{"formula": "GeSi2", "sg": "No. 164", "case": "at 1 GPa", "xc": "WC", "calculated bandgap [eV]": 0.43}